## SrCdCr2O8 (I-4m2)
CAM-B3LYP+SOC results
calculated min. direct gap: 7.032 eV